Computed values

CaRe4Si2 (Cmmm); r2SCAN; rigidity modulus: 91 GPa; Young's modulus (Y): 228 GPa
ordered Ba0.25Sr1.75SiO4 (P1); r2SCAN; rigidity modulus: 46 GPa; Young's modulus (Y): 118 GPa
BaMgMn2O6 (P-31m); r2SCAN; rigidity modulus: 47 GPa; Young's modulus (Y): 124 GPa
Sr2CeO4 (distrontium cerate) (Pbca); r2SCAN; rigidity modulus: 39 GPa; Young's modulus (Y): 104 GPa
Nd3WCr2B12 (Cmmm); r2SCAN; rigidity modulus: 188 GPa; Young's modulus (Y): 428 GPa
Ba3Lu4O9 (R3); r2SCAN; rigidity modulus: 58 GPa; Young's modulus (Y): 149 GPa
TlSiTe3 (R-3); r2SCAN; rigidity modulus: 7 GPa; Young's modulus (Y): 18 GPa
BaGeO2 (Cmcm); r2SCAN; rigidity modulus: 27 GPa; Young's modulus (Y): 71 GPa